amine-functionalized monoclinic HfO2(001) bearing 3.8 bridging NH2 and 3.8 bridging OH groups per square nanometer, Cl atom (bonded to Hf, and to Hf of the surface; accepting an H bond from N; one of 2 alike) of intact adsorbed HfCl4, coverage 0.95 per nm²; r2SCAN ΔSCF on r2SCAN+rVV10 geometries (remark: its lab check passed, but had no case like this; the surface is metastable, as it has a lower form); Cl 2p3/2 binding energy (referenced to the vacuum level of the adsorbate-free surface, calibrated to one measured line) 203.13 eV
amorphous Ga-Zn oxide (Ga:Zn = 1:5), Zn atom (bonded to 5 O; 2.83 Å from the defect) at an O vacancy holding two H (charge +2; as one H on metal and a hydroxyl; the missing O was bonded to 1 Ga and 3 Zn; nearest metals Ga at 1.7 Å, Zn at 2.1 Å, Zn at 2.1 Å, Zn at 2.3 Å and Zn at 3.4 Å); LAK on r2SCAN geometries (remark: such values missed their lab check; a learned potential made the glass); nuclear quadrupole coupling constant C_Q of ⁶⁷Zn -20.2 MHz
dissociation of adsorbed N₂H₄ into 2 adsorbed NH₂ on Ru(101̄5) at a Cp precoverage of 1.8 nm⁻², 1.69 nm² cell; rev-vdW-DF2 (remark: this method missed its lab check on clean surfaces' barriers; any barrier to entering the layer is left out); apparent activation energy relative to the gas-phase reactant -1.51 eV
bare MgO(100), surface Mg atom (bonded to 4 O, and to F of the adsorbate; 0.1 Å below the adsorbate-free surface's top heavy atom; one of 2 alike) beside the adsorbed product of the step WF6 → WF5* + F*, coverage 0.71 per nm²; r2SCAN on r2SCAN+rVV10 geometries (remark: the product may have lower forms); ground-state partial charge on Mg from Bader analysis 1.68 e; atoms-in-molecules (AIM) charge on Mg with the core vacancy present and its charge counted 2.27 e
Si3Ge:Pb (P-4m2, [Pb] = 7.5×10²⁰ cm⁻³, 6.25% of Ge sites), ordered alloy, periodic array of neutral dopants, at the undoped r2SCAN lattice, no spin-orbit coupling; TASK on r2SCAN geometries (remark: not checked against measurements); calculated band gap of the pristine host 0.757 eV; calculated gap between occupied and unoccupied bands of the doped supercell at the sampled k-points 0.643 eV
a-Nb2O5, reaction Nb-O + CH3OH → Nb-OCH3 + H-O of one molecule with one Nb-O bond, at one 2.05 Å bond picked for a low transition state, with the attacked Nb bonded to 6 O, and the leaving O to 2 Nb at an angle of 135° to the bond, in the product; r2SCAN+rVV10 (remark: a learned potential made the glass; the attacked bond doesn't fully break); Bader charge on the attacked Nb atom 2.89 e; net atomic charge of the leaving O from Bader analysis -1.23 e; atoms-in-molecules (AIM) net charge of the molecule's oxygen -1.12 e; net Bader charge on the transferring H 0.64 e
a-Si3N4 with 4.3 NH2/nm² and 4.3 NH/nm², etch step (*N)2(*NH)Si(NH2) + HF(g) + H2O(g) → (*N)(*NH)SiF(NH2) + *NH + H2O(g) (HF breaking the Si-N back bond (to *N), with H2O as the proton's relay), at the Si that starts bonded to N at 1.71, N at 1.71, N at 1.81 and N at 1.85 Å, whose 1.81 Å bond breaks, 1.16 nm² cell; RPBE//r2SCAN+rVV10 (remark: not checked against measurements; its edge-sharing tetrahedra may be unusually reactive; one patch of a glass that a learned potential made; one site of one small amorphous model; the surface is metastable, as it has a lower form); ΣE(isolated products) − ΣE(isolated reactants) -0.57 eV; energy change on forming the adsorbed products from the separated reactants -0.68 eV
bilayer of GaSe-type Ga2SSe (Se-Ga-Ga-S from the bottom) on GaSe in AbbA CaaC stacking, sites lettered from the bottom, anions in capitals, strained to a common lattice; rev-vdW-DF2 (remark: not checked against measurements); absolute VBM position (referenced to the vacuum above) -5.976 eV; conduction-band minimum (CBM) measured from the upper-surface vacuum level -4.498 eV
a 6-atom Ti cluster on bare Si(100), with buckled dimers (p(2×2)), lowest form found, unreacted with the surface; r2SCAN+rVV10 (remark: this method missed its lab check; an atom lies within the surface; the intact adatom is only metastable; a larger cell may hold a lower, longer shape; rests on an intact structure that is metastable against reacting with the surface; the program warned about an electronic state; the flat form isn't level); per-atom dissociation energy of the supported cluster into isolated adatoms -0.15 eV; binding energy of one atom to the rest of the adsorbed cluster, relative to an isolated adatom (positive if bound) -0.15 eV
ordered Hf0.5Zr0.5O2 (Pc, No. 7), substitutional Mn on the Hf site, polar orthorhombic phase, Hf and Zr in alternate (001) planes, charge -1, spin 2, about C1 symmetry, nucleus: Hf with 7 O at 2.04 to 2.28 Å, 3.69 Å from the atom with the most spin, mean of 2 alike; HSE06 (remark: hardly checked against measurements for such a metal; the isotropic part lacks core polarization); hafnium-177 hyperfine interaction tensor eigenvalue closest to zero 0.44 MHz; ¹⁷⁷Hf principal hyperfine coupling constant (middle by magnitude) 0.55 MHz; ¹⁷⁷Hf HFC principal value A_ii (greatest in magnitude) 0.85 MHz
S at the asymmetric 61.9° grain boundary (1 -5 5)/(-7 -1 1) (Σ17) in fluorite CoSi2, lowest arrangement found, 3.96 solute atoms per nm²; RPBE (remark: not checked against measurements; the solute changed the boundary's structure; counted from an added atom in the bulk, though it's lower there on a host's site); segregation energy from an interstitial site in bulk CoSi2 (negative if bound) (mean per solute atom) -1.27 eV
bare copper (111) substrate, band of the symmetric Ru-O stretch of O bonded to three Cu and Ru (mixed with the antisymmetric Cu-O stretch of O bonded to three Cu and Ru; one mode per cell) at the reacting site after the step RuO4 → RuO3* + O*, 0.9 nm² cell; PBEsol (remark: the product may have lower forms); d_avg of the bonds involved in the stretching mode 1.873 Å
amorphous In-Ga-Zn-O (In:Ga:Zn = 3:1:2), O atom (of a hydroxyl; neighbours Ga at 1.86 Å (which has 5 O), In at 2.11 Å (6 O); H at 1.015 Å; 1.01 Å from the defect) at interstitial H (charge +1; as a hydroxyl; nearest metals Ga at 2.3 Å, In at 2.7 Å, In at 2.7 Å, In at 2.9 Å and In at 2.9 Å); r2SCAN ΔSCF (remark: a learned potential made the glass; includes a lasting rearrangement of the glass; without the cell's charged background, about 0.2 eV higher per unit of positive charge); ΔBE(O 1s) relative to the O mean in the defect-free film 0.77 eV
O vacancy near the interface of SiO2 on relaxed Si0.25Ge0.75(001), 4.0 Å into the amorphous SiO2 from interface 1, at a site bonded to 2 Si; TASK (remark: one site in one model; shallow levels aren't counted); lowest-energy charge state over the entire Si0.25Ge0.75 bandgap 0.00 e
hafnium diboride (HfB2) (P6/mmm, No. 191), N_i migration, at the highest saddle for diffusion in three dimensions, N next to 2 B and 3 Hf; r2SCAN; minimum N-B distance 1.55 Å; minimum N-Hf distance 1.98 Å; distance from N to the nearest ideal B lattice site 1.62 Å; site-to-site distance d for the N jump 0.93 Å
bare WC(0001), ending in W, ordered monolayer of the phosphonic acid C4H11O3P (R-PO(OH)2 → RPO3H* + ½ H2, R = butyl), 4.55 molecules per nm², 1 per cell; BEEF-vdW on rev-vdW-DF2 geometries (remark: this kind of calculation missed its lab check; such changes were mostly too negative); change in work function after coating (Δφ) -2.81 eV
reconstructed amorphous Al2O3 with OH, plus 0.9 HF per nm², recoil ejection of F from the surface, kick along the outward normal to the F atom, which has 1 F-Al bond to the surface and lies 0.72 Å below the highest atom, 1.11 nm² cell at 0 K; r2SCAN molecular dynamics (remark: not checked against measurements; a learned potential made the glass); estimated residual outward kinetic energy of F after escape, for a recoil energy of 8.697 eV 0.34 eV; estimated residual outward kinetic energy of F after escape, for a recoil energy of 10.32 eV 2.22 eV
Al(N(CH3)2)3 adsorbed on Al-terminated θ-CuAl2(001) precovered with 21.9 Cu per nm², 1.83 nm² cell; r2SCAN+rVV10//rev-vdW-DF2 (remark: the same calculation in rev-vdW-DF2 missed its lab check on clean surfaces; the surface itself rearranges; the layer has a lower arrangement that the search missed; the layer is metastable); adsorption energy E_ads (negative = bound) -3.57 eV; coverage-induced change in adsorption energy from the clean surface (positive if weaker) -0.66 eV
migration of atomic hydrogen out toward the stepped (321) face of molybdenum, the most weakly bound atom of an adsorbed layer of 10.8 H atoms/nm² (6 per cell), with the others left on the surface, from its most stable site 2.15 to 4.3 Å deep to that up to 2.15 Å deep; r2SCAN+rVV10 on rescaled rev-vdW-DF2 geometries (remark: not checked against measurements; not the effective barrier, as the route passes a lower minimum that would trap the atom); energy of the saddle point relative to the starting site, without zero-point energy 0.33 eV
adsorbate-free TiN(100), ordered monolayer of the thiol C11H22S (R-SH → RS* + ½ H2, R = undec-10-enyl), 3.2 molecules per nm², 2 per cell; rev-vdW-DF2 (remark: not checked against measurements); energy change per molecule on reaction of the gas with the uncoated surface (negative if energy is released) -2.00 eV; reaction energy per unit area relative to the uncoated surface and gas-phase molecules (negative = favorable) -6.4 eV/nm²; bare-surface work function Φ_0 3.18 eV
amorphous ternary oxide containing indium and zinc in a mole ratio of 1 to 2, O atom (bonded to 1 In and 3 Zn; 2.11 Å from the defect) at an O vacancy (charge +2; the missing O was bonded to 4 Zn; nearest metals Zn at 2.0 Å, Zn at 2.1 Å, Zn at 2.3 Å, Zn at 2.5 Å and Zn at 3.5 Å); LAK on r2SCAN geometries (remark: such values missed their lab check; a learned potential made the glass; includes a lasting rearrangement of the glass); ¹⁷O QCC (C_Q) 2.48 MHz
amorphous In-Ga-Zn-O (In:Ga:Zn = 5:1:3), In atom (bonded to 6 O; 3.48 Å from the defect) at an O vacancy with one H 3.8 Å away (charge -1; as H on metal; the missing O was bonded to 1 Ga and 2 Zn; the metals nearest to the vacant site are In at 1.6 Å, In at 1.8 Å, Zn at 1.9 Å, Zn at 3.5 Å and In at 3.6 Å); LAK on r2SCAN geometries (remark: such values missed their lab check, which had only other elements; a learned potential made the glass; it may ionize in a larger cell; metals trap two of the electrons, and in HSE06 such forms are almost never as stable as charge +1); C_Q(¹¹⁵In) 259 MHz
aqueous reaction with reactants H2O2 and SiF(OH)2(CH2SiH3) and products H2O and SiF(OH)2(OCH2SiH3), undissociated molecules at 1 mol/L in pure water, no explicit solvent; r2SCAN-D4/SMD//B3LYP-D4 (remark: checked against only a few measurements); G(products) − G(reactants) at 25 °C -296.7 kJ mol⁻¹
amorphous In-Zn oxide (In:Zn = 2:1), O atom (bonded to 1 In and 3 Zn; 3.42 Å from the defect) at an O vacancy holding one H (charge +1; as H on metal; the missing O was bonded to 3 In; nearest metals In at 1.7 Å, In at 2.0 Å, In at 3.3 Å, Zn at 3.5 Å and In at 3.6 Å); HSE06 on r2SCAN geometries (remark: such values missed their lab check; a learned potential made the glass; includes a lasting rearrangement of the glass); ¹⁷O QCC (C_Q) -2.74 MHz
4H-silicon carbide (P63mc, No. 186), defect pair of substitutional S on the C site and a C interstitial, on the hexagonal site of C, net spin 0 μB at charge 0 and 1 μB at charge -1; HISS (remark: it has rearranged away from the named sites; from an extrapolated curve; such values missed their lab check); reorganisation energy λ for q = -1, starting at the q = 0 equilibrium geometry 0.51 eV; Huang-Rhys parameter for charge state -1, from the relaxed geometry of charge state 0 8.2
adsorbate-free GaN(10-10), ordered monolayer of the sulfonic acid C6H6O3S (R-SO3H → RSO3* + H*, R = phenyl, H* on a surface anion); rev-vdW-DF2 (remark: not checked against measurements; a small difference, which magnifies errors); reaction energy per additional molecule as coverage goes from 2.43 to 3.04 nm⁻² (negative if favourable) -4.0 eV; reaction energy per additional molecule as coverage goes from 3.04 to 4.06 nm⁻² (negative if favourable) -2.7 eV
ZrSiO4 (I41/amd), N on O's site next to N on O's site, charge 0, atom: N with 1 N at 1.52 Å, 1 Si at 1.70 Å and 1 Zr at 2.07 Å, part of the defect; HSE06 ΔSCF on r2SCAN geometries (remark: such values missed their lab check); N 1s BE shift referenced to the nitrogen-on-oxygen defect with charge -1 2.47 eV
Si0.5Ge0.5(100)-(2×1):Cl with one Cl per dimer atom, N atom (bonded to 3 H, and to Si of the surface; donating 2 H bonds to Cl) of intact adsorbed NH3, coverage 0.82 per nm²; r2SCAN+rVV10 (remark: one random arrangement of the alloy); bonded N–H distance 1.02 Å; N(adsorbate)-Si(surface) bond distance 2.08 Å; H-to-acceptor separation in the shortest hydrogen bond donated to chlorine 2.45 Å; perpendicular height above the outermost heavy atom of the adsorbate-free substrate -1.2 Å
bare InP(110), O atom (bonded to P of the surface) of adsorbed atomic O, coverage 0.68 per nm²; r2SCAN on r2SCAN+rVV10 geometries; ground-state partial charge on O from Bader analysis -1.40 e; atoms-in-molecules (AIM) charge on O with the core vacancy present and its charge counted -0.84 e; Bader electrons gained by the adsorbate upon core-hole creation (overestimates the charge transfer) 0.45
amorphous In-Ga-Zn-O (In:Ga:Zn = 1:1:2), O atom (bonded to 1 In, 1 Ga and 1 Zn; 3.41 Å from the defect) at interstitial H (charge -1; as H on metal; nearest metals Zn at 1.6 Å, Ga at 1.7 Å, Ga at 3.5 Å, In at 3.5 Å and In at 3.6 Å); r2SCAN (remark: not checked against measurements; a learned potential made the glass; usually not the lowest form at this charge; without the cell's charged background, about 0.2 eV higher per unit of positive charge; with the core hole its sign may differ); initial-state O 1s core-level binding energy shift relative to the O average in the defect-free film -0.14 eV; O 1s BE shift (initial state only, same atom, defective minus pristine) -0.38 eV
reaction Ni(EtCp)2* → Ni(cyclo[C(CHCH3)CHCHCHCH])(EtCp)* + H* on Ni/Si-terminated NiSi(111) precovered with 1.3 (EtCp) per nm², 1.54 nm² cell; r2SCAN+rVV10//rev-vdW-DF2 (remark: this method puts whole depositions too far uphill); reaction energy with each species adsorbed separately -1.19 eV
(001)Si/SiO2 structure (model no. 2), O atom (bonded to 2 Si at 1.64 to 1.65 Å with an angle of 163°; 3.8 Å from the defect's centre; 2.4 Å into the amorphous SiO2 from the other interface) at interstitial H (charge +1; 5.4 Å into the amorphous SiO2 from the interface) in a stack; HSE06 ΔSCF (remark: atoms' shifts narrowly missed their lab check; one small model of the interface); XPS binding-energy shift of O 1s from the same atom's defect-free value 0.63 eV